DFT results

Th2CTe2 in R-3m was studied in r2SCAN+rVV10, where its density equals 8.35 g/cm³, its energy above competing phases equals 388 meV/atom, its cohesive energy equals 5.87 eV/atom and its states at Fermi level equals 0.18 per eV per atom.
Within DFT-r2SCAN, BaLu$_2$O$_4$ in Fd$\bar{3}$m, #227 is found to have an energy of formation of -3.53 eV/atom.
Within r2SCAN with spin-orbit coupling, perovskite CaTcO$_3$ is found to have a canting angle of 1.39 ° and a weak moment per magnetic atom of 0.062 μB.
CsLi(NH2)2 in P6222 was studied in DFT-r2SCAN, where its energy of formation equals -0.51 eV/atom.